## W0.75Cr0.25Te2 (P63/mmc), random-alloy phase
r2SCAN+rVV10 results
mean first-shell distance R for W–Te pairs: 2.73 Å
mean first-shell distance R for Cr–Te pairs: 2.69 Å

## MgMo0.75Cr0.25O4 (C2/m), random-alloy phase
DFT-r2SCAN results
mean first-shell distance R for Mo–O pairs: 1.77 Å
mean first-shell distance R for Cr–O pairs: 1.65 Å

## AgGaS0.5Se1.5 (I-42d), random-alloy phase
DFT-r2SCAN results
mean first-shell distance R for Ag–S pairs: 2.55 Å
mean first-shell distance R for Ag–Se pairs: 2.66 Å
mean first-shell distance R for Ga–S pairs: 2.31 Å
mean first-shell distance R for Ga–Se pairs: 2.42 Å

## Cu2GeSe1.467S1.533 (Imm2), random alloy
DFT-r2SCAN results
mean first-shell distance R for Cu–Se pairs: 2.41 Å
mean first-shell distance R for Cu–S pairs: 2.28 Å
mean first-shell distance R for Ge–Se pairs: 2.41 Å
mean first-shell distance R for Ge–S pairs: 2.31 Å

## Cu2Ge0.733Sn0.267Te3 (Imm2), random-alloy phase
r2SCAN+rVV10 results
mean first-shell distance R for Ge–Te pairs: 2.66 Å
mean first-shell distance R for Sn–Te pairs: 2.80 Å

## Ti2Al0.5In0.5C (P63/mmc), random alloy
DFT-r2SCAN results
mean first-shell distance R for Ti–Al pairs: 2.95 Å
mean first-shell distance R for Ti–In pairs: 2.97 Å
average NN distance d(Al–Al): 3.03 Å
mean first-shell distance R for Al–In pairs: 3.10 Å
average NN distance d(In–In): 3.14 Å

## Sc0.733Mg0.267S (Fm-3m), random alloy
DFT-r2SCAN results
mean first-shell distance R for Sc–S pairs: 2.62 Å
mean first-shell distance R for Mg–S pairs: 2.58 Å

## IrAs0.75P2.25 (Im-3), random-alloy phase
DFT-r2SCAN results
mean first-shell distance R for Ir–As pairs: 2.43 Å
mean first-shell distance R for Ir–P pairs: 2.36 Å
average NN distance d(As–As): 2.44 Å
mean first-shell distance R for As–P pairs: 2.38 Å
average NN distance d(P–P): 2.32 Å

## Hf0.5Ti0.5S3 (P21/m), random-alloy phase
r2SCAN+rVV10 results
mean first-shell distance R for Hf–S pairs: 2.61 Å
mean first-shell distance R for Ti–S pairs: 2.53 Å

## La0.5Sc0.5VO4 (I41/amd), random-alloy phase
DFT-r2SCAN results
mean first-shell distance R for La–O pairs: 2.48 Å
mean first-shell distance R for Sc–O pairs: 2.31 Å

## Zn0.75Mg0.25O (P63mc), random-alloy phase
DFT-r2SCAN results
mean first-shell distance R for Zn–O pairs: 1.98 Å
mean first-shell distance R for Mg–O pairs: 1.97 Å

## Cd0.629Mg0.371Te (F-43m), random-alloy phase
r2SCAN+rVV10 results
mean first-shell distance R for Cd–Te pairs: 2.82 Å
mean first-shell distance R for Mg–Te pairs: 2.79 Å

## Hg0.886Zn0.114Te (F-43m), random-alloy phase
r2SCAN+rVV10 results
mean first-shell distance R for Hg–Te pairs: 2.82 Å
mean first-shell distance R for Zn–Te pairs: 2.65 Å

## LaPd2Ga1.5Sb0.5 (P4/nmm), random alloy
DFT-r2SCAN results
mean first-shell distance R for Pd–Ga pairs: 2.54 Å
mean first-shell distance R for Pd–Sb pairs: 2.69 Å

## ScV0.75As0.25O4 (I41/amd), random-alloy phase
DFT-r2SCAN results
mean first-shell distance R for V–O pairs: 1.70 Å
mean first-shell distance R for As–O pairs: 1.68 Å

## FeCo0.233Si0.767 (Pm-3m), random-alloy phase
DFT-r2SCAN results
mean first-shell distance R for Fe–Co pairs: 2.41 Å
mean first-shell distance R for Fe–Si pairs: 2.38 Å

## Mo3SSe3 (R-3), random-alloy phase
DFT-r2SCAN results
mean first-shell distance R for Mo–S pairs: 2.44 Å
mean first-shell distance R for Mo–Se pairs: 2.58 Å

## La0.5Sr0.5Pd2Ge2 (I4/mmm), random-alloy phase
DFT-r2SCAN results
mean first-shell distance R for La–Pd pairs: 3.36 Å
mean first-shell distance R for La–Ge pairs: 3.44 Å
mean first-shell distance R for Sr–Pd pairs: 3.36 Å
mean first-shell distance R for Sr–Ge pairs: 3.46 Å

## Ti0.25Zn0.75NiSb (F-43m), random-alloy phase
DFT-r2SCAN results
mean first-shell distance R for Ti–Ni pairs: 2.52 Å
mean first-shell distance R for Zn–Ni pairs: 2.56 Å

## Bi0.5Sb1.5MgO6 (P42/mnm), random-alloy phase
DFT-r2SCAN results
mean first-shell distance R for Bi–O pairs: 2.09 Å
mean first-shell distance R for Sb–O pairs: 1.99 Å

## Pb0.486Ba0.514Se (Fm-3m), random-alloy phase
r2SCAN+rVV10 results
mean first-shell distance R for Pb–Se pairs: 3.15 Å
mean first-shell distance R for Ba–Se pairs: 3.25 Å

## La2Sb0.75Bi0.25 (I4/mmm), random-alloy phase
r2SCAN+rVV10 results
mean first-shell distance R for La–Sb pairs: 3.38 Å
mean first-shell distance R for La–Bi pairs: 3.42 Å

## Ti2.25Fe0.75AlC (Pm-3m), random alloy
DFT-r2SCAN results
mean first-shell distance R for Ti–C pairs: 2.08 Å
mean first-shell distance R for Fe–C pairs: 1.97 Å

## IrSbS0.25Te0.75 (P213), random-alloy phase
DFT-r2SCAN results
mean first-shell distance R for Ir–S pairs: 2.59 Å
mean first-shell distance R for Ir–Te pairs: 2.66 Å
mean first-shell distance R for Sb–S pairs: 2.59 Å
mean first-shell distance R for Sb–Te pairs: 2.79 Å